Simulation summary

| crystal | case | functional | remark | result |
|---|---|---|---|---|
| beta-N₄Si₃ | Ge_{Si} center, charge -1, spin 1/2, about Cs symmetry, nucleus: N with 2 Si at 1.65 to 1.69 Å and 1 Ge at 1.92 Å, 1.92 Å from the atom with the most spin, mean of 2 alike | hybrid DFT (HSE06) | this charge is never the stable one | ¹⁴N isotropic hyperfine coupling constant 93.2 MHz; ¹⁴N anisotropic hyperfine constant b (A∥ = a + 2b) 7.10 MHz; ¹⁴N NQCC -1.89 MHz; η 0.25; net unpaired spin inside the atomic Voronoi polyhedron 0.166 electrons; s-orbital spin population in the atom's PAW sphere 0.030 electrons |
| GaN | Coᵢ center, charge +1, spin 1, about C3v symmetry, nucleus: N with 4 Ga at 1.94 to 2.06 Å and 1 Co at 2.13 Å, 2.13 Å from the atom with the most spin, mean of 3 alike | PBEsol on HSE06 geometries | - | ¹⁴N isotropic hyperfine coupling constant 6.90 MHz; ¹⁴N anisotropic hyperfine constant b (A∥ = a + 2b) 1.15 MHz; ¹⁴N NQCC 0.78 MHz; net unpaired spin inside the atomic Voronoi polyhedron 0.028 electrons |